Crystal & System & Method & Remark & Transition level below conduction band (+1/-1) [eV] \\
\hline
single F-for-O substitution in amorphous-phase InGaZnO$_4$ & oxygen site, original nearest neighbors: Ga 1.81 Å, Zn 2.00 Å, In 2.10 Å & r²SCAN & a learned potential made the glass; not checked against measurements; one site in one model; in a larger cell the conduction band may take its electrons; includes a lasting rearrangement of the glass & -1.06 \\